DFT results

aqueous cleavage of the Si-N bond of Si(SiH3)(NH2)2-NHSiH3 (a cluster model of silicon-rich nitride) by HF, microsolvated by 3 extra waters, 1 mol/L etchant, associative route; r2SCAN-D4/SMD//B3LYP-D4 (remark: this method missed its lab check); G_rel (TS5, H transfer, 25 °C, zero at separated reactants): -22.1 kJ mol⁻¹; ΔG of the fifth intermediate (adduct) vs. separated reactants at 25 °C: -22.2 kJ mol⁻¹; relative Gibbs energy of the post-reaction complex (25 °C, separated reactants as zero): -77.7 kJ mol⁻¹
aqueous cleavage of the Si-N bond of SiF3-NHSiH3 (a cluster model of silicon nitride) by NH2OH (by its O), microsolvated by 3 extra waters, 1 mol/L etchant, associative route; r2SCAN-D4/SMD//B3LYP-D4 (remark: this method missed its lab check; in ωB97M-V/SMD it lies below a neighboring minimum, so is no barrier from that side); G_rel (TS5, H transfer, 25 °C, zero at separated reactants): -29.6 kJ mol⁻¹
breaking of the Si-O bond in a cluster model of SiO₂, Si(OSiH₃)F₂-OSiH₃, on reaction with H₂PO₄⁻ in the aqueous phase, microsolvated by 3 extra waters, 1 mol/L etchant, associative route; LC-ωPBE-D3(BJ)/SMD//B3LYP-D4 (remark: this method missed its lab check); Gibbs free energy at 25 °C of the fifth transition structure (breaking Si–O bond) referenced to the infinitely separated reactants: 39.0 kJ mol⁻¹; relative Gibbs energy of the post-reaction complex (25 °C, separated reactants as zero): 14.6 kJ mol⁻¹
Si–N bond scission in aqueous Si(NH₂)₃-N(CH₃)SiH₃, a molecular model of SiCN, by H2O with the aid of H₃PO₄, microsolvated by 3 extra waters, 1 mol/L etchant, associative route; ωB97M-V/SMD//B3LYP-D4 (remark: this method missed its lab check; in ωB97M-V/SMD it lies below a neighboring minimum, so is no barrier from that side); free energy at 25 °C of the 5th transition state, with 2 H transfers, taking the separated reactants as zero: -48.6 kJ mol⁻¹; Gibbs energy of the seventh transition state relative to the separated reactants (H transfer, 25 °C): -44.1 kJ/mol; Gibbs energy of the eighth transition state relative to the separated reactants (H transfer, 25 °C): -42.0 kJ/mol
aqueous germanium–germanium bond oxidation in the GeF₃–GeH₃ cluster model of Ge with HO₂⁻ as the oxidant, 3 extra explicit H2O, [etchant] = 1 M, multistep oxidation pathway; ωB97M-V/SMD//B3LYP-D4 (remark: this method missed its lab check; the vibrations don't confirm a saddle); Gibbs energy of the fifth transition state relative to the separated reactants (Ge-O forms and Ge-O breaks, 25 °C): 22.1 kJ/mol
the aqueous cleavage of the Si-N bond of Si(NHSiH3)F2-NHSiH3 (a cluster model of silicon nitride) by water (helped by H3PO4), 3 further explicit waters, etchant at 1 mol/L, associative path; LC-ωPBE-D3(BJ)/SMD//B3LYP-D4 (remark: this method missed its lab check; in ωB97M-V/SMD it lies below a neighboring minimum, so is no barrier from that side); G_rel (TS5, H transfer, 25 °C, zero at separated reactants): -39.5 kJ mol⁻¹
the aqueous cleavage of the Si-N bond of Si(NH2)2F-NHSiH3 (a cluster model of silicon nitride) by HF with acetic acid, 3 further explicit waters, etchant at 1 mol/L, its parts already together, associative path; LC-ωPBE-D3(BJ)/SMD//B3LYP-D4 (remark: this method missed its lab check); G_rel (TS5, H transfer, 25 °C, zero at separated reactants): -87.7 kJ mol⁻¹; ΔG of the fifth intermediate (adduct) vs. separated reactants at 25 °C: -105.5 kJ mol⁻¹; G_rel of the 6th TS (Si–N bond scission, T = 25 °C, zero at separated reactants): -77.4 kJ mol⁻¹; relative Gibbs energy of the post-reaction complex (25 °C, separated reactants as zero): -95.3 kJ mol⁻¹
the aqueous cleavage of the Si-O bond of SiF3-OSi(OH)3 (a cluster model of SiO2) by HO2⁻ (keeping its O-O bond), 3 further explicit waters, etchant at 1 mol/L, associative path; PBE0-D3(BJ)/SMD//B3LYP-D4 (remark: this method missed its lab check; the vibrations don't confirm a saddle); G_rel (TS5, H transfer, 25 °C, zero at separated reactants): -16.8 kJ mol⁻¹
H₂PO₄⁻-mediated Si–N bond breaking in the SiF₃-N(SiH₃)₂ cluster model of silicon nitride in water, microsolvated by 3 extra waters, 1 mol/L etchant, associative route; ωB97M-V/SMD//B3LYP-D4 (remark: this method missed its lab check; the vibrations don't confirm a saddle); G_rel (TS5, H transfer, 25 °C, zero at separated reactants): -13.4 kJ mol⁻¹
aqueous cleavage of the Si-N bond of SiF3-NHSiH3 (a cluster model of silicon nitride) by acetic acid, microsolvated by 3 extra waters, 1 mol/L etchant, associative route; PBE0-D3(BJ)/SMD//B3LYP-D4 (remark: this method missed its lab check); Gibbs free energy at 25 °C of the fifth transition structure (breaking Si–N bond) referenced to the infinitely separated reactants: 26.5 kJ mol⁻¹; relative Gibbs energy of the post-reaction complex (25 °C, separated reactants as zero): -21.4 kJ mol⁻¹
aqueous-phase HF₂⁻ attack cleaving the Si–O linkage of a SiF₃-OAs(OH)₂ cluster representing arsenic-doped oxide, microsolvated by 3 extra waters, 1 mol/L etchant, associative route; ωB97M-V/SMD//B3LYP-D4 (remark: this method missed its lab check; in ωB97M-V/SMD it lies below a neighboring minimum, so is no barrier from that side); free energy at 25 °C of the 5th transition state, with 3 H transfers, taking the separated reactants as zero: -24.8 kJ mol⁻¹